Simulation summary

t-tellurium, Al at an interstitial site; HSE06 (remark: an unsure finite-size correction; a lower state may be missing; spin-orbit coupling matters here, and is left out; a charge may not be stable; this method missed its lab check); (+/0) defect level below the bottom of the conduction band 0.15 eV; (0/−) defect level above the top of the valence band 0.51 eV; (0/−) defect level below the bottom of the conduction band 0.10 eV
amorphous indium gallium oxide with an atomic In:Ga ratio of 1:5, Ga atom (bonded to 4 O; 3.95 Å from the defect) at an O vacancy holding two H (charge 0; as two H on metals; the missing O was bonded to 3 Ga; nearest metals Ga at 2.0 Å, Ga at 2.1 Å, Ga at 2.5 Å, Ga at 3.4 Å and In at 3.5 Å); r2SCAN (remark: such values missed their lab check; a learned potential made the glass); C_Q(⁷¹Ga) -15.6 MHz; asymmetry ηQ of the quadrupole coupling tensor 0.64
H-covered InN(0001) with a 2×2 N-adatom reconstruction, reaction Ga(CH3)3(g) + H* → Ga(CH3)2* + CH4(g) (exchange with a surface group; the molecule's C atom bonds to the surface group's H atom, and the rest of the molecule stays on the surface) at a surface N adatom, 1.30 nm² supercell; RPBE//r²SCAN+rVV10 (remark: not checked against measurements); E_ads of the unreacted molecule (negative = bound) 0.44 eV; reaction energy from separated reactants to separated products -0.55 eV; product-complex energy relative to the separated reactants (products adsorbed, not yet desorbed) -0.42 eV; desorption energy of the gas-phase product -0.14 eV
hafnium zirconate [#7], F–Y complex (F_O–Y_Zr), polar orthorhombic phase, Hf and Zr in alternate (001) planes, charge -1, spin 1/2, on the O site with 1 Hf and 2 Zr at a mean 2.11 Å, about C1 symmetry, nucleus: Zr with 6 O at 2.11 to 2.40 Å and 1 F at 2.19 Å, with the most spin; HSE06 (remark: hardly checked against measurements for such a metal; this charge is never the stable one; much of the isotropic part may be the PAW potential's error; the isotropic part is numerically unsure by about 3 MHz; the orbital term is left out, and may be large; the isotropic part lacks core polarization); A(⁹¹Zr) principal value (smallest in magnitude) 63.2 MHz; A(⁹¹Zr) principal value (middle in magnitude) 92.0 MHz; zirconium-91 principal hyperfine coupling (largest in magnitude) 115 MHz
tetragonal P42/nmc HfO2 with Ca and Ta substituting 3.12% and 6.25% of the cations, respectively, fully relaxed, single Hf29Ta2CaO64 SQS; LDA (remark: not checked against measurements; the tetragonal cell is distorted, and is tetragonal only on average); ε∞ (mean) 5.23
bare Cu(111), C atom (bonded to 2 H, N and C; one of 2 alike) of intact adsorbed trimethyl(pyrrolidino)silane, coverage 0.67 per nm²; r²SCAN ΔSCF on r²SCAN+rVV10 geometries (remark: not checked against measurements); core-level C 1s binding-energy shift (relative to C bonded to 2 H, N and C in gaseous SiMe3(NC4H8), after adding the adsorbate-free surface's work function) -0.75 eV; initial-state part of the C 1s shift (relative to C bonded to 2 H, N and C in gaseous SiMe3(NC4H8), after adding the adsorbate-free surface's work function) 1.38 eV; final-state (screening) part of the C 1s shift (relative to C bonded to 2 H, N and C in gaseous SiMe3(NC4H8), after adding the adsorbate-free surface's work function) -2.13 eV
Al2O3/Ge(001), Al atom (bonded to 5 O at 1.76 to 2.08 Å; 3.6 Å from the defect's centre; 4.5 Å into the amorphous Al2O3 from the interface) at an O vacancy (charge +2; 3.5 Å into the amorphous Al2O3 from the interface) in a stack; PBEsol ΔSCF on HSE06 geometries (remark: atoms' shifts narrowly missed their lab check; one small model of the interface; includes a wider rearrangement of the stack; the frozen core made Al's shifts 12% off in test molecules); Al 2p core-level shift (CLS) referenced to the same atom in the defect-free cell 1.63 eV; initial-state Al 2p binding energy shift relative to the same atom in the defect-free structure 1.62 eV; final-state term of ΔEB(Al 2p) relative to the same atom in the defect-free model 0.01 eV
the reaction IrF6* → IrF5* + F* on Ir(111) precovered with 5.8 CO per nm², 1.03 nm² cell; RPBE//rev-vdW-DF2 (remark: it binds differently on the clean surface); ΔETS relative to the clean surface (gas-phase reference for both) 0.63 eV